{"formula": "O vacancy with added S near the amorphous Al2O3/amorphous SiO2 interface", "case": "0.6 Å into the amorphous Al2O3 from interface 1", "xc": "HISS", "remark": "one site in one model; a lower structure may be missing; not checked against measurements", "Eb(S) at EF = midgap of a-Al2O3 (vs. free S atom, Eb > 0 means bound) [eV]": 4.01}
{"formula": "V_O–S pair near the Al2O3/GaN(0001) heterointerface", "case": "0.8 Å into the amorphous Al2O3 from interface 1, the Ga face, (0001), of GaN against Al2O3", "xc": "HISS", "remark": "one site in one model; a lower structure may be missing; not checked against measurements", "BE w.r.t. free S atom (positive = bound, midgap EF in GaN) [eV]": 3.73}